According to PBE0-D3(BJ)/SMD//B3LYP-D4, gallium–oxygen bond rupture by the combined action of HF and H3O⁺ in water for the Ga(OH)2(H2O)–OSi(OH)3 cluster representing gallium silicate (3 further explicit waters, etchant at 1 mol/L, its parts already together, a path on which the metal first binds the new group) (remark: this method missed its lab check; the metal has fewer neighbors than in many solids, so may react far more easily than its film; the metal may hold too few waters; ωB97M-V's barriers on metals are below measured ones; forms with a further bridge, which can be much lower, were left out) has a maximum Gibbs energy rise from the reactants or any minimum to a later transition state at 25 °C of 42.1 kJ/mol and a log10 of the pseudo-first-order Eyring rate constant per bond in s⁻¹ at 25 °C and 1 mol/L preassociated etchant of 5.4. According to r²SCAN, Si3Ge (P-4m2) with Tl on 12.5% of the Ge sites (1.5×10²¹ cm⁻³) (ordered alloy, periodic array of neutral dopants, at the undoped r2SCAN lattice) (remark: not checked against measurements) has an average linear lattice expansion if the cell were free to relax of 0.527 %, a lattice strain parallel to c on releasing the cell constraint of 0.657 %, a strain ⊥ c expected on cell optimisation of 0.462 %, a relative change in lattice parameter per unit dopant concentration of 3.50 Å³ and a calculated bandgap shift caused solely by the dopants' lattice strain of 0.025 eV. According to HSE06, S incorporated on the O sublattice in monoclinic HfO2 (P21/c, #14) (on the 4e site with 3 Hf + 1 O neighbours at a mean 2.19 Å) (remark: a charge may not be stable; the host's gap may be too narrow) has a transition level ε(0/−2) measured down from the CBM of 0.06 eV. At the optB88-vdW//rev-vdW-DF2 level, PH3(ads) on Mo5Si3(110) with Si termination (remark: the same calculation in rev-vdW-DF2 missed its lab check) shows an adsorption energy (negative values indicate binding) of -1.31 eV. At the LAK on r2SCAN geometries level, an O atom (bonded to 2 In and 2 Zn; 2.66 Å from the defect) at an O vacancy with one H 3.7 Å away (charge -1; as H on metal; the missing O was bonded to 2 In and 2 Zn; the metals nearest to the vacant site are Zn at 1.8 Å, In at 2.0 Å, Zn at 2.3 Å, In at 2.7 Å and In at 3.4 Å) in a-In–Ga–Zn–O with cation ratio In:Ga:Zn = 5:1:6 (remark: such values missed their lab check; a learned potential made the glass; it may ionize in a larger cell; metals trap two of the electrons, and in HSE06 such forms are almost never as stable as charge +1) shows a ¹⁷O NMR quadrupolar coupling parameter C_Q of -2.51 MHz. According to HSE06 on r2SCAN geometries, N_i at the C-terminated core of the Lomer dislocation in SiC (F-43m, #216) (Burgers vector 1/2⟨110⟩, line along ⟨110⟩, glide plane (001), core structure: 5/7 ring, one defect per 12.3 Å of line) (remark: the same calculation in r2SCAN missed its lab check in Si; may be much too strong, as the cell's other dislocations add to the shear; the core shifts or is rebuilt, so it depends on the defects' spacing; the crystal between the cell's cores is strongly sheared) has an Eb to the dislocation (Eb > 0 attractive), EF − E_VBM = 0.34 eV of 2.66 eV and an Eb to the dislocation (Eb > 0 attractive), EF − E_VBM = 2.18 eV of 3.58 eV. According to r2SCAN+rVV10//rev-vdW-DF2, the reaction Ti(cyclo[CCHCHCHCHCH])(C6H6)* → Ti(C6H6)* + cyclo[CCHCHCHCHCH]* on Si-terminated TiSi(210) (axes b < c < a) (remark: the same calculation in rev-vdW-DF2 missed its lab check; an adsorbate's ring lies on the surface, and has nearly left its metal; the saddle has no imaginary mode on a rigid slab) has an activation energy from the adsorbed reactant of 0.35 eV. According to HSE06, As on N's site next to B on Ga's site in wurtzite GaN (P63mc) (charge +1, spin 1/2, about Cs symmetry, nucleus: B with 3 N at 1.57 Å and 1 As at 2.22 Å, part of the defect, 2.22 Å from the atom with the most spin) has a nuclear quadrupole coupling constant of ¹¹B of 2.41 MHz, an EFG asymmetry parameter η of 0.02, a Voronoi atomic spin population ρ of 0.075 electrons, a site-projected net spin of s character (PAW sphere) of -0.002 electrons and an atomic p spin population ρp (PAW sphere) of 0.022 electrons. According to PBEsol on HSE06 geometries, an O vacancy (charge 0; 6.5 Å into the amorphous InGa3Zn2O8 from the interface; nearest its centre are Zn at 1.5 Å, Ga at 1.6 Å and O at 2.3 Å) in a stack of a-Al2O3 on a-InGa3Zn2O8 (remark: atoms' shifts narrowly missed their lab check; one small model of the interface) has a defect-induced initial-state In 3d core-level shift for one atom 2.9 Å from the defect center of 0.37 eV, a defect-induced initial-state O 1s core-level shift for one atom 3.0 Å from the defect center of -0.63 eV, a defect-induced initial-state O 1s core-level shift for one atom 3.1 Å from the defect center of 0.10 eV, a defect-induced initial-state Zn 2p core-level shift for one atom 3.2 Å from the defect center of -0.04 eV, a defect-induced initial-state O 1s binding-energy shift averaged over 2 atoms 3.2 Å from the defect center of 0.14 eV and a defect-induced initial-state Ga 2p core-level shift for one atom 3.2 Å from the defect center of -0.08 eV. At the r2SCAN+rVV10 level, the band of the rock of CH3 bonded to Si (mixed with the antisymmetric Si-C stretch of CH3 bonded to Si; the 2nd highest in wavenumber of 3 such; 2 modes per cell) at the reacting site after the step Hf-O-H* + SiMe3(NMe2) → Hf-O-SiMe3* + HNMe2 (earlier: HfCl4 binds at O-H and loses Cl as HCl, then H2O replaces the grafted group's Cl with OH, releasing HCl (three times)) on hydroxylated α-cristobalite SiO2(101) (single silanols, 4.9 OH/nm²) (1.6 nm² cell) (remark: such values missed their lab check in r2SCAN+rVV10; the product may have lower forms) shows an intensity-weighted mean harmonic frequency of 767 1/cm and a harmonic frequency ω of the deuterated analog (D for H) of 624 1/cm. According to PBEsol on HSE06 geometries, a defect pair of Cu incorporated on the Zn sublattice and N incorporated on the O sublattice in wurtzite ZnO (P63mc, #186) (charge -1, spin 1/2, about C3v symmetry, nucleus: O with 4 Zn at 1.95 to 2.03 Å, 4.91 Å from the atom with the most spin, mean of 3 alike) has a ¹⁷O isotropic hyperfine coupling constant of -8.21 MHz, an axial component of the ¹⁷O hyperfine tensor, (A∥ − A_iso)/2 of -1.98 MHz, a ¹⁷O quadrupole coupling constant of 0.47 MHz and a Voronoi atomic spin population ρ of 0.012 electrons. According to r²SCAN, an H atom (of a hydroxyl; nearest O at 0.975 and 2.99 Å; its O has Zn at 2.01 Å (which has 4 O), Zn at 2.11 Å (4 O), In at 2.21 Å (6 O)) at interstitial H (charge -1; as a hydroxyl; nearest metals In at 2.4 Å, Zn at 2.5 Å, Zn at 2.5 Å, In at 2.6 Å and Zn at 3.4 Å) in In-Zn-O in the amorphous phase (In:Zn at. ratio 1:2) (remark: such values missed their lab check, which had only other elements; a learned potential made the glass; it may ionize in a larger cell; metals trap two of the electrons, and in HSE06 such forms are almost never as stable as charge +1) has a C_Q(²H) of 0.275 MHz and an EFG asymmetry parameter η of 0.02. According to ωB97X-D3(BJ), the product complex of the gas-phase silylation Ir(acac)3 + SiH4 → Ir(SiH3)(acac)2 + Hacac (singlet; Hacac: acetylacetone (enol), acac: acetylacetonate) has an Ir-O internuclear distance for the bond broken in going from reactants to products of 5.01 Å, a Mayer bond order of the Ir–O bond broken in the reaction of 0.00, a H-Si internuclear distance for the bond broken in going from reactants to products of 4.16 Å, a Mayer bond order of the H–Si bond broken in the reaction of 0.00, an iridium–silicon distance for the bond that the reaction forms of 2.26 Å and a MBO(Ir–Si) for the bond formed during the reaction of 1.21. At the r2SCAN+rVV10 level, tetragonal (P42/nmc) HfO2 with C on 1.56% of the anion sites and compensating vacancies on 1.56% of the O sites (stress-free, Hf32CO62 cell) (remark: the tetragonal cell is distorted, and is tetragonal only on average) shows a cell volume normalised by the number of cation sites of 33.22 Å³. At the HISS level, a substitutional Se atom in diamond (C) (net spin 1 μB at charge +1 and 0 μB at charge 0) (remark: such values missed their lab check) shows a vertical transition energy for radiative electron capture, initial charge state +1 of 1.09 eV, a vertical absorption energy for exciting an electron from the defect at charge 0 to the conduction band of 2.00 eV, a vertical emission energy for recombination of a valence band hole with the defect in charge state 0 of 4.02 eV and an E_abs for hole photoemission to the valence band from q = +1 (vertical) of 4.93 eV. According to LAK on r2SCAN geometries, an O atom (bonded to 4 Zn at 1.96 to 2.08 Å) in In-Zn-O in the amorphous phase (In:Zn at. ratio 1:5) (defect-free, quenched sample 3) (remark: such values missed their lab check; a learned potential made the glass) has a ¹⁷O NMR quadrupolar coupling parameter C_Q of -3.09 MHz. According to r²SCAN, interstitially incorporated Mg in amorphous Si4O5N2 (Fermi level at mid-gap) (remark: not checked against measurements; a learned potential made the glass; no lower charge was tried) has an energetically favored charge state of 0.00 e. At the r²SCAN level, diffusion of the O self-interstitial along the (10-14) twin boundary in corundum Al2O3 (charge 0) (remark: this method missed its lab check) shows an E_seg relative to the same defect in bulk Al2O3 (negative = bound) of -2.12 eV. At the ωB97M-V with measured sublimation enthalpies and rev-vdW-DF2's formation energy of the solid level, the reaction 2 Ni(CH2CHCH2)Cp(g) + 17/2 [AlH(CH3)2]2(g) → Ni2Al3(s) + 2 Al(CH2CHCH2)(CH3)2(g) + 2 AlCp(g) + 10 Al(CH3)3(g) + 17/2 H2(g) (remark: this method missed its lab check) shows a change in enthalpy on reaction, ΔH, at 298 K of 1.01 eV. According to r2SCAN on HSE06 geometries, a defect pair of C incorporated on the N sublattice and Si incorporated on the B sublattice in h-BN (P63/mmc, #194) (at the measured lattice, charge +1, spin 1/2, about Cs symmetry, nucleus: N with 3 B at 1.43 to 1.46 Å, 2.47 Å from the atom with the most spin, mean of 2 alike) has a ¹⁴N nuclear quadrupole coupling constant of -0.55 MHz and a Voronoi atomic spin population ρ of 0.037 electrons. According to DD-r2SCAN, a defect pair of Zn incorporated on the Ga sublattice and a Li interstitial in β-Ga2O3 (in its lowest form at each charge) (remark: the supercell may bias an open shell's anisotropy; not checked against measurements) has a dE_f/dε_∥ ((001) biaxial strain, tension positive, charge state +2, EF = E_VBM) of -199 meV/% and a rate of change of formation energy with axial tensile strain, stress applied along [100] only, charge +2, electron chemical potential at the valence band maximum of -141 meV/%. At the r²SCAN level, a defect pair of a substitutional As atom and a substitutional Se atom in diamond cubic Si (Fd-3m, #227) (in its lowest form at each charge) shows a defect relaxation volume in charge state +1 at EF = E_VBM of 9.0 Å³, a relaxation volume for q = +1, EF at the CBM of 6.2 Å³, a dE_f/dε_∥ ((001) biaxial strain, tension positive, charge state +1, EF = E_VBM) of -69 meV/%, a rate of change of the formation energy with uniaxial-stress tensile strain along [110], q = +1, Fermi energy at the valence band edge, lowest value over orientations of -81 meV/% and a maximum strain derivative of the defect formation energy over orientations, uniaxial tension along [110], charge state +1, Fermi level at the VBM of 16 meV/%. At the rev-vdW-DF2 level, surface decomposition of Al(CH2CHCH2)I2* to Al(CH2CHCH2)I* + I* on the Al termination of NiAl(100) shows a length of the breaking Al-I bond in the transition state of 4.38 Å, an abs(ν_imag) at the TS, rigid slab of 13 1/cm, a q_Bader(ads) at the TS of -2.59 e and a ZPE correction to Ea,fwd of -0.01 eV. According to LC-ωPBE-D3(BJ)/SMD//B3LYP-D4, hydrolysis of the Al–N bond in the AlN cluster model Al(OH)2(H2O)-NHAl(OH)2(H2O) by H2O in aqueous solution (3 further explicit waters, in pure water, hydrolysis) (remark: this method missed its lab check; the change with temperature is unreliable; the metal has fewer neighbors than in many solids, so may react far more easily than its film; the metal may hold too few waters; ωB97M-V's barriers on metals are below measured ones; forms with a further bridge, which can be much lower, were left out) has a per-bond log10 TST rate (rate in s⁻¹) in water alone at T = 80 °C of 3.9 and a per-bond log10 TST rate (rate in s⁻¹) in water alone at T = 160 °C of 4.0.